Computed values

| compound | space group | functional | result |
|---|---|---|---|
| Sr2Pt4In3 | Cmce | r²SCAN | average Bader charge of Sr 1.39 e; average Bader charge of Pt -1.10 e; average Bader charge of In 0.55 e |
| Sr5Zr3F22 | P2_12_12 | r²SCAN | average Bader charge of Sr 1.74 e; average Bader charge of Zr 2.91 e; average Bader charge of F -0.79 e |
| Fr2ZrS3 | Cmcm | r²SCAN+rVV10 | average Bader charge of Fr 0.82 e; average Bader charge of Zr 2.11 e; average Bader charge of S -1.25 e |
| YCo2NiGa4 | R-3m | r²SCAN | average Bader charge of Y 1.65 e; average Bader charge of Co -0.38 e; average Bader charge of Ni -0.38 e; average Bader charge of Ga -0.13 e |
| ZrVFe | Amm2 | r²SCAN | average Bader charge of Zr 1.18 e; average Bader charge of V -0.12 e; average Bader charge of Fe -1.06 e |
| KTiVF6 | C2/c | r²SCAN+U | average Bader charge of K 0.92 e; average Bader charge of Ti 2.20 e; average Bader charge of V 1.62 e; average Bader charge of F -0.79 e |
| Ag2HgSiSe3S | Cm | r²SCAN+rVV10 | average Bader charge of Ag 0.36 e; average Bader charge of Hg 0.47 e; average Bader charge of Si 2.31 e; average Bader charge of Se -0.80 e; average Bader charge of S -1.09 e |
| Gd3Rh2Cd3 | P-62m | r²SCAN | average Bader charge of Gd 1.44 e; average Bader charge of Rh -1.47 e; average Bader charge of Cd -0.45 e |
| CaCuGa2Al | I-4m2 | r²SCAN | average Bader charge of Ca 1.38 e; average Bader charge of Cu -0.43 e; average Bader charge of Ga -1.16 e; average Bader charge of Al 1.36 e |
| Sn4SiTe6 | Cc | r²SCAN+rVV10 | average Bader charge of Sn 0.67 e; average Bader charge of Si 0.89 e; average Bader charge of Te -0.60 e |
| BaAuSn4 | Cmcm | r²SCAN | average Bader charge of Ba 1.21 e; average Bader charge of Au -0.99 e; average Bader charge of Sn -0.06 e |
| Ca8Pd5Au | I-4 | r²SCAN | average Bader charge of Ca 1.32 e; average Bader charge of Pd -1.78 e; average Bader charge of Au -1.64 e |
| Cu3PSe2S2 | Pmn21 | r²SCAN | average Bader charge of Cu 0.50 e; average Bader charge of P 0.78 e; average Bader charge of Se -0.45 e; average Bader charge of S -0.70 e |
| Zr5Sn2Si2 | Cmce | r²SCAN | average Bader charge of Zr 1.26 e; average Bader charge of Sn -1.42 e; average Bader charge of Si -1.73 e |
| C17H13N3O | P-1 | r²SCAN+rVV10 | average Bader charge of C 0.18 e; average Bader charge of H 0.07 e; average Bader charge of O -1.23 e; average Bader charge of N -0.92 e |
| Y2NiAu3Al4 | P-4m2 | r²SCAN | average Bader charge of Y 1.78 e; average Bader charge of Ni -1.26 e; average Bader charge of Au -2.94 e; average Bader charge of Al 1.63 e |
| MnFeSe4 | P2/m | r²SCAN+rVV10 | average Bader charge of Mn 1.13 e; average Bader charge of Fe 0.88 e; average Bader charge of Se -0.50 e |
| Ba8In6O17 | C2/m | r²SCAN | average Bader charge of Ba 1.54 e; average Bader charge of In 1.82 e; average Bader charge of O -1.37 e |
| Cs2AgHgF6 | I4/mmm | r²SCAN | average Bader charge of Cs 0.93 e; average Bader charge of Ag 1.22 e; average Bader charge of Hg 1.30 e; average Bader charge of F -0.73 e |
| PdCu3Ga3 | P6_3/m | r²SCAN | average Bader charge of Pd -0.67 e; average Bader charge of Cu -0.05 e; average Bader charge of Ga 0.28 e |
| TlMn2Cl5 | Cmcm | r²SCAN+U+rVV10 | average Bader charge of Tl 0.77 e; average Bader charge of Mn 1.46 e; average Bader charge of Cl -0.74 e |
| K2Ag4S3 | C2/m | r²SCAN | average Bader charge of K 0.81 e; average Bader charge of Ag 0.30 e; average Bader charge of S -0.94 e |
| barium azide | P2_1/m | r²SCAN | average Bader charge of Ba 1.66 e; average Bader charge of N -0.28 e |
| Sb2C4O5F12 | C2/c | r²SCAN+rVV10 | average Bader charge of Sb 3.28 e; average Bader charge of C 1.91 e; average Bader charge of O -1.22 e; average Bader charge of F -0.67 e |